an extra Pt atom in amorphous HfO2, charge +2, mean over cells' lowest sites | DFT-r2SCAN (remark: this method missed its lab check; a learned potential made the glass) | shortest interatomic distance from Pt 1.97 Å